First-principles data

[r2SCAN+rVV10] one Ga atom on free-standing monolayer 1H-MoSe2 with a vacancy of one Mo and all its six Se neighbours (remark: this method missed its lab check; the empty opening is metastable): E_bind at the most favourable binding site, free-atom reference, positive when bound = 5.50 eV, energy change on moving one Ga atom from the bulk to its most stable site = -2.47 eV, energy change from an adatom on the pristine sheet to the most stable site = -4.25 eV
[r2SCAN+rVV10] one F atom on free-standing graphene with a divacancy rebuilt as three pentagons and three heptagons (remark: barely checked against measurements): E_ads at the preferred site (vs. isolated atom, > 0 if bound) = 2.94 eV, deepest-site energy with respect to half a F2 molecule = -2.10 eV, deepest-site energy with respect to the adsorbed atom on the undefected layer = -1.43 eV
[HSE06+rVV10 on r2SCAN+rVV10 geometries] Re adatom on a free-standing 1H-WSe2 monolayer with a nearest-neighbour Se divacancy in the top layer (remark: the same calculation in r2SCAN+rVV10 missed its lab check): E_bind at the most favourable binding site, free-atom reference, positive when bound = 5.01 eV, energy of the transition state for crossing the sheet, with the free atom as zero = -3.37 eV, energy change from an adatom on the pristine sheet to the most stable site = -4.46 eV, transition-state energy for passing through the sheet, relative to an adatom on the pristine sheet = -2.81 eV
[r2SCAN] Ru (space group P63/mmc), Mn-N pair (Mn on Ru's site and interstitial N), 96-site supercell, 1.78 Å apart, sharing no host neighbours, N beside 3 Ru (remark: not checked against measurements; the functionals find different magnetic states): Eb (positive if bound) = 0.220 eV